DFT results

| Compound | System | Functional | Remark | Result |
|---|---|---|---|---|
| O vacancy with 2 N in place of 2 O beside it near the interface of amorphous Al2O3 on monolayer MoS2 | 1.5 angstroms inside the Al2O3 (amorphous) from interface 1 | r²SCAN+rVV10 | one site in one model; includes a wider rearrangement of the stack; its depth differs with its charge; the same calculation in HSE06 missed its lab check | (+3/+1) charge transition level above the VBM of monolayer MoS2 0.23 eV |
| interstitial O near the interface of amorphous HfO2 on monolayer MoS2 | 0.1 Å into the monolayer MoS2 from interface 2, bonded to 3 Hf at charge +2, bonded to 3 Hf at charge -2 | r²SCAN+rVV10 | one site in one model; one charge is only metastable; includes a wider rearrangement of the stack; the defect moves or rebonds away from this site; its depth differs with its charge; the same calculation in HSE06 missed its lab check | (0/-1) charge transition level above the VBM of monolayer MoS2 2.19 eV |